DFT results

B2 YZn / r2SCAN (remark: without LO-TO splitting) / ω_max(Γ): 149 cm-1
TaS₂, freestanding sheet / PBE / min. optical phonon freq. at Γ (imag. as negative): 218.1 cm-1